{"formula": "dissociation of CHFClBr into CFClBr and H in the gas phase", "xc": "ωB97M-V//ωB97X-D3(BJ)", "remark": "not checked against measurements", "energy required to break the bond at T = 0 K [eV]": 4.12}
{"formula": "gas-phase GaCl3(AsH3) fragmentation yielding GaCl3 and AsH3", "xc": "B2GP-PLYP-D3(BJ)//ωB97X-D3(BJ)", "remark": "not checked against measurements", "energy required to break the bond at T = 0 K [eV]": 0.65}
{"formula": "the gas-phase dissociation FeCpCl(CO)2 → FeCp(CO)2 + Cl", "xc": "PBE0-D3(BJ)//ωB97X-D3(BJ)", "remark": "not checked against measurements", "energy required to break the bond at T = 0 K [eV]": 2.87}
{"formula": "dissociation of WF3Cl2 into WF2Cl2 and F in the gas phase", "xc": "CCSD(T)//ωB97X-D3(BJ)", "remark": "not checked against measurements", "energy required to break the bond at T = 0 K [eV]": 4.80}
{"formula": "gas-phase dissociation GaCl2(NEtMe) → GaCl(NEtMe) + Cl", "xc": "PBE0-D3(BJ)//ωB97X-D3(BJ)", "remark": "not checked against measurements", "energy required to break the bond at T = 0 K [eV]": 4.28}
{"formula": "gas-phase dissociation TiCp(NH2)3 → TiCp(NH2)2 + NH2", "xc": "B2GP-PLYP-D3(BJ)//ωB97X-D3(BJ)", "remark": "not checked against measurements", "energy required to break the bond at T = 0 K [eV]": 3.32}
{"formula": "gas-phase dissociation BH2(iPr) → BH2 + iPr", "xc": "ωB97M-V//ωB97X-D3(BJ)", "remark": "not checked against measurements", "energy required to break the bond at T = 0 K [eV]": 4.22}
{"formula": "dissociation of SbOBr3 into SbBr3 and O in the gas phase", "xc": "CCSD(T)//ωB97X-D3(BJ)", "remark": "not checked against measurements", "energy required to break the bond at T = 0 K [eV]": 2.53}
{"formula": "dissociation of IrBr4 into IrBr3 and Br in the gas phase", "xc": "B2GP-PLYP-D3(BJ)//ωB97X-D3(BJ)", "remark": "not checked against measurements; a ground state's spin is unsure", "energy required to break the bond at T = 0 K [eV]": 2.03}
{"formula": "the gas-phase dissociation CH2FCH2 → CH2F + CH2", "case": "parent molecule: 2-fluoroethyl radical", "xc": "B2GP-PLYP-D3(BJ)//ωB97X-D3(BJ)", "remark": "not checked against measurements", "energy required to break the bond at T = 0 K [eV]": 4.22}
{"formula": "dissociation of MoOCl3 into MoOCl2 and Cl in the gas phase", "xc": "B2GP-PLYP-D3(BJ)//ωB97X-D3(BJ)", "remark": "not checked against measurements", "energy required to break the bond at T = 0 K [eV]": 3.45}
{"formula": "gas-phase dissociation MoMeF5 → MoF5 + CH3", "xc": "CCSD(T)//ωB97X-D3(BJ)", "remark": "not checked against measurements; some of this molecule's thresholds have a large triples correction", "energy required to break the bond at T = 0 K [eV]": 1.09}
{"formula": "gas-phase Ir(CO)(NH3) fragmentation yielding Ir(NH3) and CO", "xc": "CCSD(T)//ωB97X-D3(BJ)", "remark": "not checked against measurements", "energy required to break the bond at T = 0 K [eV]": 3.43}
{"formula": "gas-phase dissociation InH(NMe2)2 → InH(NMe2) + NMe2", "xc": "B2GP-PLYP-D3(BJ)//ωB97X-D3(BJ)", "remark": "not checked against measurements", "energy required to break the bond at T = 0 K [eV]": 2.51}
{"formula": "gas-phase dissociation Hf(MeCp)(NMe2)2 → Hf(NMe2)2 + MeCp", "xc": "B2GP-PLYP-D3(BJ)//ωB97X-D3(BJ)", "remark": "not checked against measurements", "energy required to break the bond at T = 0 K [eV]": 4.27}
{"formula": "dissociation of GeF3(NH2) into GeF2(NH2) and F in the gas phase", "xc": "B2GP-PLYP-D3(BJ)//ωB97X-D3(BJ)", "remark": "not checked against measurements", "energy required to break the bond at T = 0 K [eV]": 5.36}